crystal & symmetry & method & Allen–Dynes logarithmic average frequency [meV] & λ⟨ω²⟩ [meV²] \\
\hline
PtHg & P4/mmm & DFT-PBEsol & 8.5 & 15 \\
titanium carbosilicide & P6$_{3}$/mmc & DFT-PBEsol & 33.6 & 550 \\